DFT results

## BaCu4As3 in P4/mmm, #123
r2SCAN results
quadrupole coupling size (Cu): 15.3 MHz
highest NQR line (Cu): 8.03 MHz

## MgCuAs2 in Fmmm
r2SCAN results
density: 5.47 g/cm³

## C11H13Cl2N3O8 in P2_1, #4
HSE06 results
calculated least direct gap: 3.73 eV
calculated band gap with spin-orbit coupling: 3.65 eV

## LaSb3 in C2/m, #12
r2SCAN+rVV10 results
states at the Fermi level per eV per atom of its element (La 5d): 0.35
states at the Fermi level per eV per atom of its element (La 4f): 0.11
states at the Fermi level per eV per atom of its element (Sb 5s): 0.038
states at the Fermi level per eV per atom of its element (Sb 5p): 0.27

## V4Rh4Ir5 in I4/m, #87
r2SCAN results
colour CIELAB (L*): 86
colour CIELAB (a*): -1
colour CIELAB (b*): 0.00
colour CIELAB (C*): 1

## Y2IrPtC in P4/mmm, #123
r2SCAN results
field gradient Vzz (Y): -12.4 ×10²¹ V/m²
field gradient's asymmetry (Y): 0.43
field gradient Vzz (C): -3.70 ×10²¹ V/m²
field gradient's asymmetry (C): 0.00

## Sc5Ru6Al in Immm, #71
r2SCAN results
states at the Fermi level: 0.78 per eV per atom

## Ti5WMn6 in Cmmm
r2SCAN results
log moment slope with log volume: 5.37
hydrostatic bulk modulus: 158 GPa

## Fr2FeS2 in Ibam
r2SCAN+rVV10 results
mean spins with what they induce (Fe): 4 μB

## Ca2AsBr in C2/c, #15
HSE06 results
calculated band gap: 2.09 eV

## magnesium in P6_3/mmc, #194
r2SCAN results
formation energy: 0.01 eV per atom

## CrSbSe in P2_1/c, #14
r2SCAN results
mean electron effective mass: 1.10 electron masses